DFT results

Crystal  Space group  System  Method  Remark  Result  measured
Na2PtO2  No. 71  +2.4% biaxial strain in the (001) plane  HSE06@PBE  -  theoretical smallest direct gap 3.316 eV  -
ordered Mg0.5Zn0.5O  No. 156  +1% biaxial strain in the (0001) plane  PBE0@PBE  -  theoretical band gap 4.09 eV  Mg0.5Zn0.5O (alloy): band gap 4.5 eV (film, metastable solid solution)
In2AlN3  No. 36  +0.75% biaxial strain in the (100) plane  PBEsol  -  electron effective mass 0.10 m_e  -
alpha-hafnium  -  -  CHGNet 0.3.0 (machine-learned potential)  without LO-TO splitting  highest zone-center phonon 93 cm-1  -
hexagonal close-packed iridium  -  -  PBE  -  density of states within about 0.2 eV of the Fermi level 1.140 states/eV per atom; mean Fermi velocity 5.725 10⁵ m/s  -
PbSnO3 (lead metastannate)  No. 12  -  PBE  -  electron effective mass 0.36 m_e  -
ordered In0.5Ga0.5Se0.75Te0.25  No. 156  -1.6% biaxial strain in the (0001) plane  r2SCAN+D3(BJ)  -  lattice constant a 3.904 Å; lattice constant c 16.91 Å; density 5.460 g/cm³; mean distance to the nearest neighbour 2.586 Å; shortest distance from Se to its first shell of neighbours 2.509 Å; longest distance from Se to its first shell of neighbours 2.617 Å  -
GaSc4Al2N7  No. 107  +1.5% biaxial strain in the (110) plane  PET-MAD-S 1.6+D3(BJ) (machine-learned potential)  -  energy relative to the unstrained cell 6.290 meV/atom; mean in-plane stress, positive in tension 6.390 GPa  -
ZrSn2S6  No. 12  -  rev-vdW-DF2  -  theoretical band gap 0.47 eV  -
chalcopyrite CdGeP2  I-42d  -  HSE06@PBE  -  theoretical band gap 1.56 eV  band gap 1.8 eV (0 K)
Ga3AlIn2N6  No. 157  -  PET-OMat-S+D3(BJ) (machine-learned potential)  without LO-TO splitting  highest zone-center phonon 730 cm-1  -
NbMo  No. 65  at 8 GPa  MACE-MPA-0 (machine-learned potential)  -  lowest optical phonon at the zone centre (negative if imaginary) 186.5 cm⁻¹  -
CoAu2AgSn4  P2/m  -  SevenNet-l3i5 (machine-learned potential)  -  volume 22.1 Å³/atom  -
Cd2MgTe3  I-4m2  -  PBE  -  bulk modulus 35 GPa  -
Zr2TiSnS8  C2/c  -  PET-OMat-S+D3(BJ) (machine-learned potential)  -  shear modulus (Hill average) 28.33 GPa; Young's modulus (Hill average) 70.55 GPa; highest zone-centre vibration of the computed cell 344.9 cm⁻¹; energy relative to the C2/m order with 67% unlike pairs -1.376 meV/atom; Poisson's ratio (Hill average) 0.245; longitudinal speed of sound in a polycrystal 4.678 km/s  -
RbNaSe  No. 63  -  WC  -  formation energy -1.03 eV/atom  -